Simulation summary

Compound	System	Method	Remark	Result
amorphous InGaZnO4 of low density (4.75 g/cm³)	Zn atom (bonded to 4 O at 1.90 to 1.99 Å), defect-free, quenched sample 5	HSE06 on r²SCAN geometries	such values missed their lab check; a learned potential made the glass; the sign means little, as η is near 1	C_Q (e²qQ/h) of ⁶⁷Zn 18.6 MHz
amorphous In-Ga-Zn-O (In:Ga:Zn = 1:3:2)	Zn atom (bonded to 4 O at 1.90 to 2.00 Å), defect-free, quenched sample 1	r²SCAN with semicore states	such values missed their lab check; a learned potential made the glass	C_Q (e²qQ/h) of ⁶⁷Zn -18.4 MHz
amorphous In-Ga-Zn-O (In:Ga:Zn = 5:1:6)	Zn atom (bonded to 5 O; 2.75 Å from the defect) at interstitial H (charge +1; as a hydroxyl; nearest metals Zn at 2.6 Å, Zn at 2.6 Å, In at 2.6 Å, Zn at 2.8 Å and Zn at 2.8 Å)	HSE06 on r²SCAN geometries	such values missed their lab check; a learned potential made the glass; includes a lasting rearrangement of the glass	C_Q (e²qQ/h) of ⁶⁷Zn 11.2 MHz
amorphous In-Zn oxide (In:Zn = 1:1)	Zn atom (bonded to 4 O; 2.59 Å from the defect) at interstitial H (charge -1; as a hydroxyl; nearest metals Zn at 2.4 Å, Zn at 2.6 Å, Zn at 2.7 Å, Zn at 2.7 Å and Zn at 2.9 Å)	r²SCAN	such values missed their lab check; a learned potential made the glass; it may ionize in a larger cell; metals trap two of the electrons, and in HSE06 such forms are almost never as stable as charge +1; includes a lasting rearrangement of the glass	C_Q (e²qQ/h) of ⁶⁷Zn 27.5 MHz; η$_{Q}$ 0.32
amorphous In-Ga-Zn-O (In:Ga:Zn = 2:1:1)	Zn atom (neighbours O at 1.96, 2.00, 2.07 and 2.16 Å; H at 1.72 Å; nearest metal Zn at 2.81 Å; 1.72 Å from the defect) at interstitial H (charge -1; as H on metal; nearest metals Zn at 1.7 Å, Zn at 1.8 Å, In at 2.1 Å, In at 3.1 Å and In at 3.3 Å)	LAK on r²SCAN geometries	such values missed their lab check; a learned potential made the glass; usually not the lowest form at this charge	C_Q (e²qQ/h) of ⁶⁷Zn 17.5 MHz; η$_{Q}$ 0.58
amorphous In-Ga-Zn-O (In:Ga:Zn = 5:1:3)	Zn atom (neighbours O at 1.93, 2.02 and 2.06 Å; H at 1.64 Å; nearest metal Zn at 2.74 Å; 1.64 Å from the defect) at an O vacancy holding one H (charge +1; as H on metal; the missing O was bonded to 2 In and 2 Zn; nearest metals Zn at 1.7 Å, In at 2.5 Å, In at 2.7 Å, Zn at 2.8 Å and Ga at 3.1 Å)	r²SCAN	such values missed their lab check; a learned potential made the glass; includes a lasting rearrangement of the glass; the sign means little, as η is near 1	C_Q (e²qQ/h) of ⁶⁷Zn 24.0 MHz; η$_{Q}$ 0.87
amorphous In-Zn oxide (In:Zn = 1:3)	Zn atom (bonded to 4 O; 2.64 Å from the defect) at an O vacancy (charge +2; the missing O was bonded to 4 Zn; nearest metals Zn at 2.4 Å, Zn at 2.5 Å, Zn at 2.6 Å, Zn at 2.6 Å and Zn at 3.3 Å)	r²SCAN	such values missed their lab check; a learned potential made the glass; includes a lasting rearrangement of the glass; the sign means little, as η is near 1	C_Q (e²qQ/h) of ⁶⁷Zn -22.5 MHz; η$_{Q}$ 0.90
amorphous Ga-Zn mixed oxide with a molar Ga-to-Zn ratio of 1:5	Zn atom (bonded to 4 O; 3.89 Å from the defect) (the lower in coupling of 2 such) at interstitial H (charge +1; as a hydroxyl; nearest metals Zn at 2.6 Å, Zn at 2.7 Å, Zn at 2.8 Å, Zn at 3.0 Å and Zn at 3.0 Å)	HSE06 on r²SCAN geometries	such values missed their lab check; a learned potential made the glass; includes a lasting rearrangement of the glass	C_Q (e²qQ/h) of ⁶⁷Zn 13.6 MHz
amorphous In-Ga-Zn oxide (In:Ga:Zn = 3:1:2)	Zn atom (bonded to 4 O at 1.90 to 2.06 Å), defect-free, quenched sample 4	LAK on r²SCAN geometries	such values missed their lab check; a learned potential made the glass	C_Q (e²qQ/h) of ⁶⁷Zn 34.4 MHz
amorphous In-Ga-Zn oxide (In:Ga:Zn = 3:1:1)	Zn atom (bonded to 4 O; 2.77 Å from the defect) at an O vacancy holding one H (charge -1; as H on metal; the missing O was bonded to 2 In and 2 Zn; nearest metals Ga at 1.6 Å, In at 1.6 Å, Zn at 2.1 Å, Ga at 3.2 Å and Zn at 3.4 Å)	r²SCAN	such values missed their lab check; a learned potential made the glass; it may ionize in a larger cell; metals trap two of the electrons, and in HSE06 such forms are almost never as stable as charge +1	C_Q (e²qQ/h) of ⁶⁷Zn 31.0 MHz; η$_{Q}$ 0.87
amorphous In-Ga-Zn-O (In:Ga:Zn = 1:3:6)	Zn atom (with a share of the trapped electrons; neighbours O at 1.90, 2.06 and 2.10 Å; nearest metal In at 2.58 Å; 5.87 Å from the defect) at an O vacancy holding one H (charge -1; as H on metal; the missing O was bonded to 1 In, 1 Ga and 1 Zn; nearest metals Ga at 2.1 Å, Zn at 2.3 Å, Zn at 3.1 Å, In at 3.4 Å and Zn at 3.5 Å)	r²SCAN	such values missed their lab check; a learned potential made the glass; it may ionize in a larger cell; metals trap two of the electrons, and in HSE06 such forms are almost never as stable as charge +1; the sign means little, as η is near 1	C_Q (e²qQ/h) of ⁶⁷Zn -17.9 MHz; η$_{Q}$ 0.92
amorphous In-Ga-Zn-O (In:Ga:Zn = 1:1:2)	Zn atom (neighbours O at 1.91, 1.94 and 2.04 Å; H at 1.68 Å; nearest metal Zn at 2.72 Å; 1.68 Å from the defect) at an O vacancy holding one H (charge +1; as H on metal; the missing O was bonded to 1 In, 1 Ga and 2 Zn; nearest metals Zn at 2.0 Å, Zn at 2.0 Å, In at 2.2 Å, Ga at 2.5 Å and Zn at 3.4 Å)	LAK on r²SCAN geometries	such values missed their lab check; a learned potential made the glass	C_Q (e²qQ/h) of ⁶⁷Zn 20.2 MHz; η$_{Q}$ 0.38
amorphous In-Ga-Zn-O (In:Ga:Zn = 4:1:1)	Zn atom (bonded to 4 O; 2.54 Å from the defect) at an O vacancy holding one H (charge -1; as H on metal; the missing O was bonded to 2 In, 1 Ga and 1 Zn; nearest metals Zn at 1.8 Å, In at 1.8 Å, Zn at 2.5 Å, In at 2.7 Å and In at 3.5 Å)	LAK on r²SCAN geometries	such values missed their lab check; a learned potential made the glass; it may ionize in a larger cell; metals trap two of the electrons, and in HSE06 such forms are almost never as stable as charge +1	C_Q (e²qQ/h) of ⁶⁷Zn 44.2 MHz